Calculations on a free-standing (001) film of 6 cation layers cut from anatase (I41/amd) TiO2 (bare) with r2SCAN+rVV10 (remark: the same calculation in HSE06 missed its lab check; the k-mesh can miss a band edge) yield an ionization energy from the bulk VBM averaged over both surfaces of 7.22 eV. Calculations on the reaction HF(g) → HF(surface, split or whole) on GaN(0001), with OH on three in four of the top Ga atoms and H2O on the rest, after adsorbing 1.0 HF per nm² (1.05 nm² cell) with RPBE//r2SCAN+rVV10 (remark: not checked against measurements; the polar slab has an unscreened field; the starting surface has a lower form) yield a mean reaction energy between zero coverage and this coverage of -0.82 eV. Calculations on gaseous AlF(OH)2 (name: fluorodihydroxoaluminium) with ωB97M-V//ωB97X-D3(BJ) yield an O 2p character of the orbital vacated on vertical ionization of 99 % and a hole-orbital RMS radius (vertical ionisation) of 1.7 angstrom. Calculations on an In atom (bonded to 6 O; 3.18 Å from the defect) at an O vacancy holding one H (charge -1; as H on metal; the missing O was bonded to 1 In and 3 Zn; nearest metals Zn at 1.5 Å, Zn at 1.7 Å, Zn at 1.8 Å, Zn at 2.6 Å and Zn at 2.9 Å) in amorphous In-Zn mixed oxide with a molar In-to-Zn ratio of 1:3 with DFT-r2SCAN (remark: not checked against measurements; a learned potential made the glass; metals trap two of the electrons, and in HSE06 such forms are almost never as stable as charge +1; without the cell's charged background, about 0.2 eV higher per unit of positive charge; with the core hole its sign may differ) yield an initial-state In 1s core-level shift (CLS) from the mean In binding energy in the defect-free film of -0.21 eV and an In 1s binding energy shift without final-state effects, relative to the same atom in the absence of the defect of -0.10 eV. With HISS, we obtain for the silicon self-interstitial (Si(i)) in 4H-silicon carbide (space group P6_3mc) (N↑ − N↓ equivalent to 1 μB at q = -1 and 0 μB at q = -2) (remark: one charge is never the lowest (negative U); such values missed their lab check) a relaxation energy in charge state -1, from the equilibrium geometry of charge state -2 of 0.62 eV, a mean number of phonons emitted (Huang–Rhys factor) on relaxing in charge state -1 from the charge -2 geometry of 12, an effective harmonic phonon energy of the q = -1 potential energy curve in the -1/-2 configuration coordinate diagram of 46 meV, a relaxation energy in charge state -2, from the equilibrium geometry of charge state -1 of 0.54 eV, a mean number of phonons emitted (Huang–Rhys factor) on relaxing in charge state -2 from the charge -1 geometry of 10 and an effective harmonic phonon energy of the q = -2 potential energy curve in the -1/-2 configuration coordinate diagram of 47 meV. Calculations on a C atom (bonded to 3 H and Si; one of 3 alike) of intact adsorbed SiMe3(OH) on adsorbate-free Ru(0001) (surface coverage 0.99 nm⁻²) with r2SCAN+rVV10 yield a minimum bond distance r_min(C–H) of 1.09 angstrom, a largest bonded C–H distance of 1.10 angstrom, a C-Si bond distance of 1.85 angstrom and a height h above the top non-H atom of the adsorbate-free slab of 3.5 angstrom. With r2SCAN (VASP), we obtain for Ta on Al's site at the coherent twin boundary on (111) in Al (space group Fm-3m) (remark: this method missed its lab check; the reference site may not be converged; no larger than its uncertainty) a change in fault energy per 1% of sites, estimated for a dilute random solid solution of 6.9 mJ/m². Calculations on a free-standing (111) slab, 0.22 nm thick, of rhodium (space group Fm-3m) (1 ML, T = 300 K, I ∥ [10-1]) with RPBE on rescaled r2SCAN geometries (remark: not checked against measurements) yield a ballistic conductance normalised to width of 9.32 G₀/nm, a G_ballistic/A of 3.25 ×10¹⁵ S/m², a specific ballistic conductance (G/A) divided by its bulk value of 1.44, a bulk-normalized conductivity (CRTA, same τ as bulk) of 1.50 and a relative contribution of the majority spin channel to the total ballistic conductance of 31 %.